First-principles data

## BaSr3Au4Sn2 intermetallic [C2]
r2SCAN meta-GGA results
mean distance from Ba to its 15 nearest neighbours: 3.670 Å
mean distance from Sr to its 15 nearest neighbours: 3.646 Å